{"compound": "CsTlVO₃", "space_group": "Cmcm, #63", "method": "PBE+U", "lattice parameter along the a axis [Å]": 5.884, "unit-cell parameter b [Å]": 15.52, "length of lattice vector c [Å]": 5.494}
{"compound": "SnGeSi₂O₈", "space_group": "Pm, #6", "system": "(100)-plane biaxial strain: -1.5%", "method": "r2SCAN meta-GGA", "lattice parameter along the a axis [Å]": 4.423, "unit-cell parameter b [Å]": 2.820, "length of lattice vector c [Å]": 8.732, "mass density [g/cm3]": 5.724, "average nearest-neighbour interatomic distance [Å]": 1.824, "smallest first-neighbour distance of tin [Å]": 1.976}